Computed values

Crystal & Symmetry & System & Theory & Remark & Result \\
\hline
Na3Bi & Fm-3m & (110) surface, 8.1 Å film & GGA-PBEsol & - & average nearest-neighbor distance ⟨d$_{NN}$⟩ 3.165 angstrom; height difference between the highest and lowest nuclei in the film 5.760 angstrom; minimum interatomic distance 3.108 angstrom \\
NbTi3Si4 & Pmmm & - & revPBE & - & volume per atom 15.3 A^3/atom \\
IrAgSi2 & Pmn21 & - & PET-OMAD-S (machine-learned potential) & - & lowest optical-branch frequency at the BZ center (negative for an imaginary mode) 76.76 cm⁻¹ \\
indium aluminum antimonide (InAlSb$_2$) & R3m, rhombohedral & neutral Sb vacancy defect (Vac$_{\mathrm{Sb}}$) (next to 3 Al and 1 In), 28 atoms per supercell & r²SCAN & doubtful: the moment doesn't fit the electron count, so bands are partly filled on this k-mesh & total magnetic moment per cell 0.749 μB; largest single-site spin moment (m$_{max}$) 0.148 μB \\